DFT results

According to HSE06 on r2SCAN geometries, a hydroxyl's H at interstitial H (charge -1; with two electrons trapped on metals) in amorphous In-Ga-Zn oxide (In:Ga:Zn = 3:1:1) (remark: such values missed their lab check, which had only other elements; a learned potential made the glass; most sites may ionize in a larger cell; some sites aren't minima in HSE06; most sites include a lasting rearrangement of the glass; most sites are probably less stable than at charge +1) has a size of the quadrupole coupling C_Q of ²H (mean over 33 sites) of 0.241 MHz, a size of the quadrupole coupling C_Q of ²H (lowest of 33 sites) of 0.133 MHz, a size of the quadrupole coupling C_Q of ²H (highest of 33 sites) of 0.302 MHz, a scatter (1σ) of the size of the quadrupole coupling C_Q of ²H (over 33 sites) of 0.043 MHz, a size of the quadrupole coupling C_Q of ²H (mean over the 9 sites where its O is bonded to 2 In) of 0.260 MHz and a size of the quadrupole coupling C_Q of ²H (mean over the 10 sites where its O is bonded to 2 In and 1 Zn) of 0.243 MHz. According to HSE06 on r2SCAN geometries, an H on metal at interstitial H (charge -1) in amorphous mixed oxide of indium, gallium and zinc in the atomic proportions 1:3:6 (remark: such values missed their lab check, which had only other elements; a learned potential made the glass; some sites include a lasting rearrangement of the glass; most sites probably have a lower form) has a size of the quadrupole coupling C_Q of ²H (mean over 32 sites) of 0.061 MHz, a size of the quadrupole coupling C_Q of ²H (lowest of 32 sites) of 0.038 MHz, a size of the quadrupole coupling C_Q of ²H (highest of 32 sites) of 0.078 MHz, a scatter (1σ) of the size of the quadrupole coupling C_Q of ²H (over 32 sites) of 0.013 MHz, a size of the quadrupole coupling C_Q of ²H (mean over the 6 sites where it's bonded to 1 Ga and 1 Zn) of 0.062 MHz and a size of the quadrupole coupling C_Q of ²H (mean over the 4 sites where it's bonded to 1 In and 1 Zn) of 0.068 MHz. According to HSE06 on r2SCAN geometries, an H on metal at an O vacancy holding two H (charge 0) in amorphous gallium zinc oxide with an atomic Ga:Zn ratio of 1:2 (remark: such values missed their lab check, which had only other elements; a learned potential made the glass; some sites include a lasting rearrangement of the glass) has a size of the quadrupole coupling C_Q of ²H (mean over 14 sites) of 0.067 MHz, a size of the quadrupole coupling C_Q of ²H (lowest of 14 sites) of 0.044 MHz, a size of the quadrupole coupling C_Q of ²H (highest of 14 sites) of 0.103 MHz, a scatter (1σ) of the size of the quadrupole coupling C_Q of ²H (over 14 sites) of 0.018 MHz, a size of the quadrupole coupling C_Q of ²H (mean over the 6 sites where it's bonded to 1 Ga and 1 Zn) of 0.079 MHz and a size of the quadrupole coupling C_Q of ²H (mean over the 5 sites where it's bonded to 2 Zn) of 0.053 MHz. At the r²SCAN level, an H on metal at an O vacancy holding one H (charge +1) in amorphous In-Zn oxide (In:Zn = 1:5) (remark: such values missed their lab check, which had only other elements; a learned potential made the glass; some sites include a lasting rearrangement of the glass) shows a size of the quadrupole coupling C_Q of ²H (mean over the 3 sites where it's bonded to 3 Zn) of 0.039 MHz. According to LAK on r2SCAN geometries, an H on metal at interstitial H (charge -1) in amorphous indium zinc oxide with an atomic In:Zn ratio of 1:2 (remark: such values missed their lab check, which had only other elements; a learned potential made the glass; some sites may ionize in a larger cell; some sites aren't minima in HSE06; some sites include a lasting rearrangement of the glass; most sites probably have a lower form) has a size of the quadrupole coupling C_Q of ²H (mean over 28 sites) of 0.055 MHz, a size of the quadrupole coupling C_Q of ²H (lowest of 28 sites) of 0.030 MHz, a size of the quadrupole coupling C_Q of ²H (highest of 28 sites) of 0.102 MHz, a scatter (1σ) of the size of the quadrupole coupling C_Q of ²H (over 28 sites) of 0.018 MHz, a size of the quadrupole coupling C_Q of ²H (mean over the 3 sites where it's bonded to 2 In and 1 Zn) of 0.036 MHz and a size of the quadrupole coupling C_Q of ²H (mean over the 10 sites where it's bonded to 1 In and 1 Zn) of 0.065 MHz.